formula; space group; system; theory; remark; result
hexagonal gallium nitride; -; Ca replacing Ga, charge 0, spin 1/2, about Cs symmetry, nucleus: Ga with 4 N at 1.94 to 1.96 Å, 3.4 Å from the atom with the most spin, mean of 2 alike; PBEsol on HSE06 geometries; -; integrated spin magnetization in the atom's Voronoi volume -0.001 electrons
diamond-cubic germanium; Fd-3m; complex formed by a single vacancy and a substitutional Bi impurity, at the measured lattice, charge -2, spin 1/2, about Cs symmetry, nucleus: Ge with 4 Ge at 2.45 to 2.46 Å, 4.26 Å from the atom with the most spin, mean of 2 alike; PBEsol on HSE06 geometries; "probably depends on the cell's size; sensitive to the k-mesh"; integrated spin magnetization in the atom's Voronoi volume 0.016 electrons
baddeleyite-type hafnium oxide; -; complex formed by Y replacing Hf and La replacing Hf, charge -1, spin 1/2, about C1 symmetry, nucleus: Hf with 7 O at 2.03 to 2.30 Å, 4.0 Å from the atom with the most spin; DD-PBE0 on HSE06 geometries; this charge is never the stable one; integrated spin magnetization in the atom's Voronoi volume 0.006 electrons
diamond cubic silicon; Fd-3m; complex formed by a single vacancy and a substitutional Bi impurity, charge -1, spin 1, about C3v symmetry, nucleus: Si with 4 Si at 2.36 to 2.37 Å, 2.36 Å from the atom with the most spin, mean of 6 alike; r2SCAN on HSE06 geometries; -; integrated spin magnetization in the atom's Voronoi volume 0.035 electrons
zinc-blende gallium arsenide; F-43m; complex formed by a Ga vacancy defect and B replacing Ga, charge -2, spin 1/2, about Cs symmetry, nucleus: Ga with 4 As at 2.45 to 2.49 Å, 6.1 Å from the atom with the most spin, mean of 2 alike; r2SCAN on HSE06 geometries; -; integrated spin magnetization in the atom's Voronoi volume 0.019 electrons
4H-silicon carbide; -; complex formed by P replacing Si and Cl replacing C, 4H polytype, charge -1, spin 1/2, on the hexagonal site of C and the quasi-cubic site of Si, about C1 symmetry, nucleus: C with 4 Si at 1.84 to 1.89 Å, 1.84 Å from the atom with the most spin; r2SCAN on HSE06 geometries; -; integrated spin magnetization in the atom's Voronoi volume 0.033 electrons
α-alumina; -; Ta replacing Al, charge -1, spin 3/2, about C3 symmetry, nucleus: Ta with 6 O at 2.11 to 2.16 Å, part of the defect and with the most spin; PBEsol on HSE06 geometries; -; integrated spin magnetization in the atom's Voronoi volume 1.935 electrons
zinc-blende GaP; F-43m; Au on Ga's site, charge -1, spin 1/2, about Cs symmetry, nucleus: P with 4 Ga at 2.36 to 2.38 Å, 3.85 Å from the atom with the most spin, mean of 2 alike; r2SCAN on HSE06 geometries; -; integrated spin magnetization in the atom's Voronoi volume 0.034 electrons
bixbyite In2O3; Ia-3; Hg on In's site, charge 0, spin 1/2, on the In site with 6 O at a mean 2.19 Å, about C2 symmetry, nucleus: Hg with 4 O at 2.13 to 2.25 Å, part of the defect, 2.13 Å from the atom with the most spin; PBEsol on HSE06 geometries; -; integrated spin magnetization in the atom's Voronoi volume 0.209 electrons
monoclinic ZrO2; P21/c; F on O's site next to F on O's site, charge +1, spin 1/2, on the O site with 3 Zr at a mean 2.09 Å and the O site with 3 Zr at a mean 2.09 Å, about C1 symmetry, nucleus: Zr with 7 O at 2.07 to 2.27 Å, 3.28 Å from the atom with the most spin; r2SCAN on HSE06 geometries; -; integrated spin magnetization in the atom's Voronoi volume 0.118 electrons
A-lanthanum oxide; -; Cu replacing La, charge +1, spin 1/2, about C1 symmetry, nucleus: La with 7 O at 2.26 to 2.80 Å, 2.75 Å from the atom with the most spin; DFT-HSE06; a lower, rearranged state exists; "integrated spin magnetization in the atom's Voronoi volume -0.005 electrons; PAW-sphere p spin population of the atom -0.001 electrons; d contribution to the site's PAW-sphere spin magnetisation -0.002 electrons"
zinc-blende SiGe; -; Pd replacing Si, an ordered alloy, charge -1, spin 1/2, about C1 symmetry, nucleus: Pd with 4 Ge at 2.39 to 2.42 Å, part of the defect and with the most spin; PBEsol on HSE06 geometries; "not the lowest state that a search found; the ground state is unsure; sensitive to the k-mesh"; integrated spin magnetization in the atom's Voronoi volume 0.111 electrons
β-silicon nitride; P63/m; complex formed by antisite Si on the N sublattice and C replacing N, charge +1, spin 1/2, on the N site with 3 Si at a mean 1.73 Å and the N site with 3 Si at a mean 1.73 Å, about C1 symmetry, nucleus: Si with 3 N at 1.70 to 1.72 Å and 1 Si at 2.21 Å, 2.21 Å from the atom with the most spin; r2SCAN on HSE06 geometries; this charge is never the stable one; integrated spin magnetization in the atom's Voronoi volume 0.034 electrons
hafnon (hafnium silicate); -; Ti replacing Hf, charge -1, spin 1/2, about D2d symmetry, nucleus: Ti with 8 O at 2.12 to 2.27 Å, part of the defect and with the most spin; PBEsol on HSE06 geometries; -; integrated spin magnetization in the atom's Voronoi volume 0.894 electrons